At the RPBE//r²SCAN+rVV10 level, the reaction Al* + 3 F* + 2 CH3COOH(g) → Al vacancy + AlF(CH3COO)2(g) + 2 HF(g) at a top Al atom (originally bonded to 3 F and 3 O) on fluorinated α-Al2O3(0001), θ(F) = 10.2 nm⁻² (in a rebuilt form of the surface, 1.37 nm² cell) (remark: r2SCAN+rVV10 missed its lab check on which materials etch; the surface has many rebuilt forms, and lower ones may exist) shows a ΔE_rxn per atom removed (overall reaction) of 2.70 eV. According to HISS, O vacancy with added N near the amorphous HfO2/amorphous InGaZn4O7 interface (1.8 Å into the amorphous InGaZn4O7 from interface 1) (remark: one site in one model; shallow levels aren't counted; the defect moves or rebonds away from this site; includes a wider rearrangement of the stack; a more oxidized form may be more stable; its depth differs with its charge) has an energetically favored charge state with the Fermi level at the top of the valence band of amorphous InGaZn4O7 of 5 e. At the r²SCAN+rVV10 level, a free-standing (101) film of 8 cation layers cut from monoclinic (P21/c) Hf0.5Zr0.5O2 (Hf and Zr in alternate planes, with 2 H2O taken up on each face per 41 Å² cell) (remark: not checked against measurements) shows an average bond length in cation layer 1 from the surface (averaged over both surfaces) of 2.080 Å, an average bond length in cation layer 2 from the surface (averaged over both surfaces) of 2.138 Å, an average bond length in cation layer 3 from the surface (averaged over both surfaces) of 2.131 Å and an average bond length in cation layer 4 from the surface (averaged over both surfaces) of 2.133 Å. According to LAK ΔSCF on r²SCAN geometries, an O atom (bonded to 3 Hf at 2.09 to 2.16 Å and 1 Ti at 2.32 Å; bonded to the added Ti; 4.3 Å into the monoclinic HfO2(010) from the electrode's outer plane) at Ti on Hf's site (3.2 Å into the monoclinic HfO2(010) from the electrode's outer plane) in a stack of monoclinic HfO2(010) between Mo(110) electrodes with 5.6 more O per nm² (remark: atoms' shifts narrowly missed their lab check; one small model of the interface; the shift's zero is unsure by a few tenths of an eV) has an O 1s XPS chemical shift relative to the average binding energy 3–5.5 Å from the metal electrode in defect-free monoclinic HfO2(010) of -0.21 eV. At the r2SCAN meta-GGA level, H_i close to the Ge(001)–GeO2 boundary (0.3 Å into the amorphous GeO2 from interface 2, bonded to 1 O at charge +1, bonded to 1 O at charge -1) (remark: one site in one model; shallow levels aren't counted) shows a charge state stable for all Fermi levels in the Ge band gap of 1 e. According to HSE06 hybrid DFT, an O vacancy with added H near the interface of SiO2 on relaxed Si0.25Ge0.75(001) (0.0 Å into the amorphous SiO2 from interface 1) (remark: one site in one model; not checked against measurements) has an E_b (>0 bound) vs. interstitial H at 8.6 Å in Si0.25Ge0.75, E_F = E_VBM(Si0.25Ge0.75) of 0.44 eV, a hydrogen binding energy (> 0 if bound) relative to the interstitial 8.6 Å within Si0.25Ge0.75, E_F at mid-gap of Si0.25Ge0.75 of 0.50 eV and a dissociation energy to interstitial H 8.6 Å inside the Si0.25Ge0.75, Fermi level at the bottom of the Si0.25Ge0.75 conduction band of 0.50 eV. At the r2SCAN meta-GGA level, decohesion at a (111) layer of interstitial hydrogen atoms in cubic iridium (space group Fm-3m, No. 225) (15.63 H per nm² or 1 per primitive cell of the plane, neutral cell, cut between atomic planes 2.22 Å apart) (remark: not checked against measurements) shows a relaxed cleavage energy (sum over both faces) of 1.269 J/m^2. According to HSE06 hybrid DFT, interstitial H (charge 0; as H on metal; nearest metals Zn at 1.8 Å, Zn at 2.3 Å, Zn at 2.4 Å, Ga at 2.7 Å and Ga at 2.8 Å) in a-Ga-Zn-O (cation ratio Ga:Zn = 1:2) (remark: not checked against measurements; a learned potential made the glass; the structure isn't a minimum in HSE06) has a ½[ε(q+1/q) − ε(q/q−1)], positive if this form is never stable, counting only the hydride at -1 of 1.91 eV. According to transition-state theory on PBEsol with r²SCAN+rVV10's prefactor, a Ti monomer on Al(100) (remark: the same calculation in r2SCAN+rVV10 missed its lab check on barriers; functionals disagree on its spin) has an adatom hop rate per path along the easy diffusion direction at 25 °C of 0.16 s⁻¹, an adatom hop rate per path along the easy diffusion direction at 100 °C of 79 s⁻¹, an adatom hop rate per path along the easy diffusion direction at 250 °C of 94000 s⁻¹ and an adatom hop rate per path along the easy diffusion direction at 400 °C of 4.7e+06 s⁻¹. According to r2SCAN meta-GGA, the (Y(Al)–Hf(Al)) defect complex in aluminium nitride (in its lowest form at each charge) (remark: not checked against measurements) has a defect relaxation volume in charge state +1 at E_F = E_VBM of 20.4 Å^3, a trace of the relaxation volume tensor for q = +1, E_F at the CBM of 27.2 Å^3, a dE_f/dε_∥ ((001) biaxial strain, tension positive, charge state +1, E_F = E_VBM) of -412 meV/%, a minimum ∂E_form/∂ε over orientations, uniaxial tension along [100] with lateral relaxation, charge state +1, Fermi level at E_v of -148 meV/% and an upper limit over orientations of the formation energy vs. tensile strain slope, uniaxial stress along [100], charge +1, Fermi energy at the valence band edge of -147 meV/%. According to r²SCAN molecular dynamics, one impact of a neutral 50 eV Ar atom on Si3N4 (amorphous, with F and NH, rearranged) (incident at 30° from the normal, on a line that passes 1.59 Å from H 1.0 Å below the top and 1.66 Å from N 1.8 Å below the top, slab at 0 K, depths below the host's highest atom, negative above it) (remark: one trajectory, not a mean; a learned potential made the glass) has a potential energy gain after 27.5 fs of 19.83 eV, a potential energy gain after 28.8 fs of 21.97 eV, a potential energy gain after 101.9 fs of 29.79 eV, a potential energy gain after 247.8 fs of 20.88 eV, a potential energy gain after 369.3 fs of 18.71 eV and a potential energy gain after 531.3 fs of 15.90 eV. At the r²SCAN on r²SCAN+rVV10 geometries level, a surface Ta atom (bonded to 10 Ta, and to F of the adsorbate; 0.1 Å above the adsorbate-free surface's top heavy atom; one of 5 alike) beside reacted NF3 (split into N (on Ta) and 3 × F (on Ta)) on bare Ta(110) (coverage 0.81 per nm²) (remark: other products may be lower) shows a ground-state QTAIM charge of Ta of 0.27 e, a Ta Bader charge (core-hole state, incl. hole charge) of -0.42 e and a full span of initial-state Ta 4f7/2 XPS shifts within the set of like atoms (highest − lowest) of 0.31 eV. At the rev-vdW-DF2 level, an ordered monolayer of the alcohol C4H10O (R-OH → RO* + ½ H2, R = butyl) on bare Rh(111) substrate (4.02 molecules per nm², 1 per cell) (remark: not checked against measurements) shows an average reaction energy per adsorbate (uncoated surface and gas as reference, negative = favourable) of -0.62 eV, a grafting energy per unit area from the vapour onto the ungrafted surface (negative = favourable) of -2.5 eV/nm² and a work function Φ of the uncoated substrate of 5.46 eV. According to r²SCAN ΔSCF on r²SCAN+rVV10 geometries, an F atom (in F2S, which has no bond to the surface; bonded to S; one of 2 alike) of reacted SF4 (split into F2S (with no bond to the surface) and 2 × F (on Si)) on Si(100)-(2×1), with one Cl on each dimer atom (coverage 0.85 per nm²) (remark: not checked against measurements; other products may be lower; less sure, as electrons probably drifted into a level that the hole pulls down) has a F 1s binding energy shift with respect to the mean F bonded to S in the free SF4 molecule (4 atoms) of -1.94 eV and a screening contribution to the F 1s CLS with respect to F bonded to S in SF4(g), averaged over 4 such reference atoms of -1.71 eV. At the rev-vdW-DF2 level, the band of the symmetric C-H stretch of CH3 bonded to C (one mode per cell) at the reacting site after the step AlMe2(OiPr) → AlMe(OiPr)* + Me* on bare Ru(0001) (1.0 nm² cell) (remark: such values missed their lab check in r2SCAN+rVV10; the product may have lower forms) shows a harmonic frequency of 2940 1/cm. At the r2SCAN meta-GGA level, an O atom (bonded to 3 Ga and 1 Zn; 3.99 Å from the defect) at an O vacancy holding two H (charge +2; as one H on metal and a hydroxyl; the missing O was bonded to 2 Ga and 1 Zn; nearest metals Ga at 1.8 Å, Ga at 2.1 Å, Zn at 2.5 Å, Ga at 2.9 Å and Ga at 3.1 Å) in amorphous Ga-Zn oxide (Ga:Zn = 5:1) (remark: not checked against measurements; a learned potential made the glass; without the cell's charged background, about 0.2 eV higher per unit of positive charge; with the core hole its sign may differ) shows an O 1s binding energy shift in the initial-state approximation, relative to the O mean in the pristine film of 0.90 eV and an initial-state ΔBE(O 1s) vs. the same atom without the defect of 0.28 eV. At the DFT-LDA level, MgO:Be (rock salt, 2 Be_Mg in 16 f.u.) (one quasi-random cell, (111) film at +2% biaxial strain, space group P1, pseudocubic axes a ≤ b ≤ c) (remark: the same calculation in r2SCAN+rVV10 missed its lab check; r2SCAN+rVV10 missed a lab check of how strain shifts anatase's soft mode) shows a relative contribution of the soft mode to the lattice dielectric constant along b of 0.22. According to r²SCAN+rVV10, an isolated Ni adatom at the A-type step (square microfacet) of Os(0001) (remark: this method missed its lab check on barriers; the program warned about an electronic state) has a hopping activation energy on the upper side of the step, on the terrace of 0.416 eV and an ESB for a descending hop (descent transition state relative to terrace transition state) of 0.095 eV. At the HSE06 ΔSCF on r²SCAN geometries level, an In atom (with a share of the trapped electrons; neighbours O at 2.09, 2.16, 2.27 and 2.50 Å; nearest metal In at 2.92 Å; 1.61 Å from the defect) at an O vacancy holding one H (charge -1; as H on metal; the missing O was bonded to 2 In and 2 Ga; nearest metals In at 1.6 Å, In at 2.1 Å, Ga at 2.2 Å, Ga at 2.3 Å and Zn at 3.4 Å) in a-In–Ga–Zn–O with cation ratio In:Ga:Zn = 2:3:1 (remark: not checked against measurements; a learned potential made the glass; metals trap two of the electrons, and in HSE06 such forms are almost never as stable as charge +1; without the cell's charged background, about 0.2 eV higher per unit of positive charge) shows an In 3d BE shift vs. mean In BE of the defect-free film of -0.31 eV. According to rev-vdW-DF2//r²SCAN+rVV10, EtSH adsorbed on α-cristobalite SiO2(101) with 4.9 NH2 per nm² (coverage 0.61 per nm², intact) (remark: not checked against measurements; the surface is metastable, as it has a lower form) has an adsorption energy, defined as E(adsorbate/surface) − E(surface) − E(free adsorbate) of -0.47 eV. According to r²SCAN+rVV10, the etch step (*Ge)Ge(OH)3 + HCl(g) → *GeH + GeCl(OH)3(g) (HCl breaking the last Ge-Ge back bond) on (111)-oriented germanium in which every top surface atom carries one H atom (1.25 nm² cell) (remark: this method missed its lab check on barriers) has an intrinsic activation barrier (referenced to the adsorbed reactants) of 1.51 eV, a TS energy relative to isolated reactants of 1.05 eV and a reverse activation energy relative to the adsorbed products of 1.33 eV. According to ωB97X-D3(BJ), the transition state of the gas-phase protolysis Sc(Me-amd)3 + N2H4 → Sc(Me-amd)2(NH2NH) + HMe-amd (singlet path; HMe-amd: N,N'-dimethylacetamidine, Me-amd: N,N'-dimethylacetamidinate) has a magnitude of the imaginary vibrational frequency of 1089 1/cm and a Hirshfeld partial charge summed over the first reactant's atoms of -0.11 e. At the DFT-LDA level, ZrO2, tetragonal, S.G. P42/nmc, cation sites 12.5% Y and 6.25% W (stress-free, one quasi-random Zr26Y4W2O64 cell) (remark: the same calculation in r2SCAN+rVV10 missed its lab check; the tetragonal cell is distorted, and is tetragonal only on average) shows an energy above the polar orthorhombic phase (Pca2_1) of -34.6 meV per formula unit. According to r²SCAN ΔSCF on r²SCAN+rVV10 geometries, a surface Ge atom (bonded to H, Si and Ge, and to N of the adsorbate; 1.6 Å below the adsorbate-free surface's top heavy atom) beside reacted NF3 (split into F2N (on Ge) and F (on Si)) on Si0.5Ge0.5(100) passivated with OH on the Si end and H on the Ge end of every dimer, switching sides from one dimer to the next in the row (coverage 0.82 per nm²) (remark: one random arrangement of the alloy; a 3p hole stands in for the 3d one; other products may be lower) has an E_B(Ge 3d5/2) (adsorbate-free surface E_vac = 0, calibrated to one experimental line) of 34.12 eV, a Ge 3d5/2 binding energy shift relative to the substrate peak of 0.80 eV, a Ge 3d5/2 initial-state shift vs. the substrate line of 0.46 eV and a ΔBE_final(Ge 3d5/2) vs. substrate peak of 0.34 eV. According to PBEsol (partly with r²SCAN force constants) + T-matrix and Boltzmann transport, a Mn dopant on a C site in 4H-SiC (4H structure, C(k) site, net charge +1, spin 2S = 2, Mn off-site as in an interstitial–vacancy complex, free-carrier scattering omitted, isotropic average) (remark: the same calculation in r2SCAN missed its lab check on dopants that give free carriers; the defect's scattering is probably a little low; leaves out scattering by the defect's spin or reorientation; rough, as it's largely extrapolated to long waves; from a small supercell, whose images affect the defect strongly) has a 300 K lattice thermal conductivity at a defect density of 1E21 cm-3 of 56.2 W/mK. At the r²SCAN+rVV10 on rescaled rev-vdW-DF2 geometries level, nitrogen ingress at the Al/Ru-terminated (110) face of RuAl (the most weakly bound atom of an adsorbed layer of 5.3 N atoms/nm² (4 per cell), with the others left on the surface, from its most stable site on the surface to that up to 2.15 Å deep) (remark: not checked against measurements; the slab may have a lower magnetic state) shows an energy barrier for the entire pathway, neglecting zero-point vibrational energy of 1.47 eV. According to PBE0-D3(BJ)/SMD//B3LYP-D4, the cleavage of the Sn-O bond in SnF3-OSi(OH)3 (a model cluster for Sn silicate) by aqueous HF (3 further explicit waters, etchant at 1 mol/L, a path on which the metal first binds the new group) (remark: this method missed its lab check; the change with temperature is unreliable; the metal has fewer neighbors than in many solids, so may react far more easily than its film; the metal may hold too few waters; ωB97M-V's barriers on metals are below measured ones; forms with a further bridge, which can be much lower, were left out) has a log10(k_Eyring/s⁻¹) per bond at 80 °C with 1 mol/L etchant of 3.8. At the rev-vdW-DF2 level, the band of the bend of OH bonded to two Hf (the highest in wavenumber of 5 such; 3 modes per cell) at the reacting site before the step O-H* + HfCl4 → O-HfCl3* + HCl on hydroxylated (001) surface of monoclinic HfO2 with 7.6 bridging OH groups per nm² (1.1 nm² cell) (remark: such values missed their lab check in r2SCAN+rVV10) shows an intensity-weighted centroid of the harmonic frequencies of 1105 1/cm. According to RPBE//rev-vdW-DF2, Ta(CH3)3Cl2(ads) → Ta(CH2)(CH3)2Cl2(ads) + H(ads) on Al-terminated Al3Ta(110), CH3-precovered at 7.2 nm⁻² (1.4 nm² cell) (remark: the layer has a lower arrangement that the search missed; a lower path may have been missed; the reactant is unbound in this method, so this means little) has an activation barrier relative to the adsorbed reactant of 2.82 eV. According to r2SCAN meta-GGA, the (O(C)–Mg(C)) defect complex in diamond (carbon) (in its lowest form at each charge) has a transition level ε(-/2-) measured from the VBM of 3.45 eV, a pressure coefficient of the energy separation from the VBM up to the (-1/-2) level of 1 meV/GPa and a ∂(E_CBM − ε(-1/-2))/∂P of 4 meV/GPa. According to HSE06 hybrid DFT, Hf(Y) in cubic yttrium sesquioxide (charge 0, spin 1/2, on the Y site with 6 O at a mean 2.28 Å, about C1 symmetry, nucleus: O with 1 Hf at 2.06 Å and 3 Y at 2.30 to 2.37 Å, 2.37 Å from the atom with the most spin) has a ¹⁷O HFC principal value A_ii (lowest in magnitude) of -14.0 MHz, a ¹⁷O A-tensor eigenvalue of intermediate magnitude of -14.3 MHz, a ¹⁷O A-tensor eigenvalue of largest magnitude of -22.3 MHz and a core-polarization contribution to the ¹⁷O isotropic hyperfine coupling constant of 1.48 MHz. At the HISS level, the N_O defect near the Al2O3-on-GaN(0001) interface (4.6 Å into the amorphous Al2O3 from interface 2, the N face, (000-1), of GaN against Al2O3, at a site bonded to 3 Al) (remark: one site in one model; shallow levels aren't counted) shows an equilibrium trap charge state with the Fermi level at E_v of GaN of 1 e and a stable charge state for the Fermi level at the GaN conduction band minimum of -1 e.